{"formula": "amorphous InGaZnO4", "case": "Zn atom (bonded to 4 O at 1.92 to 2.04 Å), defect-free, quenched sample 3", "xc": "HSE06 on r2SCAN geometries", "remark": "such values missed their lab check; a learned potential made the glass", "⁶⁷Zn quadrupole coupling constant (C_Q) [MHz]": 18.0}